FeO₂ (space group No. 122) / r²SCAN+U / magnetic moment: 0.00 μB per atom
CsLi3TiS4 (space group P-1) / HSEsol / magnetic moment: 0.00 μB per atom